Computed values

compound & space group & theory & result \\
\hline
Ti$_{4}$CuGaC$_{2}$ & P$\bar{6}$m2 & DFT-r2SCAN & average Bader volume of Ti 9.7 Å³; average Bader volume of Cu 19.9 Å³; average Bader volume of Ga 21.7 Å³; average Bader volume of C 12.8 Å³ \\
Rb2FeTe3O12 & R-3m & DFT-r2SCAN & average Bader volume of Rb 27.0 Å³; average Bader volume of Fe 6.7 Å³; average Bader volume of Te 8.5 Å³; average Bader volume of O 14.1 Å³ \\
marcasite-type NiSe$_{2}$ & Pnnm & DFT-r2SCAN & average Bader volume of Ni 11.4 Å³; average Bader volume of Se 22.3 Å³ \\
(NH$_{4}$)$_{2}$Fe$_{3}$(P$_{2}$O$_{7}$)$_{2}$·2H$_{2}$O & P2$_{1}$/c & r2SCAN+U+rVV10 & average Bader volume of N 15.5 Å³; average Bader volume of H 2.3 Å³; average Bader volume of Fe 9.6 Å³; average Bader volume of P 2.8 Å³; average Bader volume of O 15.5 Å³ \\
ZrIn3 & Pm-3m & DFT-r2SCAN & average Bader volume of Zr 17.8 Å³; average Bader volume of In 23.9 Å³ \\
CaFeSn(PO$_{4}$)$_{3}$ & R3c & r2SCAN+U & average Bader volume of Ca 13.3 Å³; average Bader volume of Fe 7.5 Å³; average Bader volume of Sn 9.5 Å³; average Bader volume of P 2.8 Å³; average Bader volume of O 16.2 Å³ \\
Na$_{4}$MgSi$_{2}$Te$_{6}$ & C2 & r2SCAN+rVV10 & average Bader volume of Na 10.3 Å³; average Bader volume of Mg 7.0 Å³; average Bader volume of Si 15.8 Å³; average Bader volume of Te 49.5 Å³ \\
Ba$_{2}$RhPd$_{4}$Sb$_{3}$ & P$\bar{4}$m2 & DFT-r2SCAN & average Bader volume of Ba 25.3 Å³; average Bader volume of Rh 21.3 Å³; average Bader volume of Pd 21.6 Å³; average Bader volume of Sb 25.3 Å³ \\
Sc$_{4}$Ir$_{5}$Ga & P4/mmm & DFT-r2SCAN & average Bader volume of Sc 9.3 Å³; average Bader volume of Ir 22.4 Å³; average Bader volume of Ga 10.9 Å³ \\
Sr$_{2}$CaTeO$_{6}$ & R$\bar{3}$ & DFT-r2SCAN & average Bader volume of Sr 17.0 Å³; average Bader volume of Ca 10.9 Å³; average Bader volume of Te 8.2 Å³; average Bader volume of O 14.4 Å³ \\
La3In5O12 & Ia-3d & DFT-r2SCAN & average Bader volume of La 18.1 Å³; average Bader volume of In 13.8 Å³; average Bader volume of O 14.6 Å³ \\
Sc4SeS5 & C2/m & DFT-r2SCAN & average Bader volume of Sc 10.3 Å³; average Bader volume of Se 27.7 Å³; average Bader volume of S 30.5 Å³ \\